Formula	Symmetry	System	Functional	Result
GeSeS	Pmmn	-	HSE06	computed band gap 0.88 eV
Sn₅PoTe₄	I4/m	carriers: electrons	HSE06 with spin-orbit coupling where it matters, over all directions	CBM effective mass 0.18 m0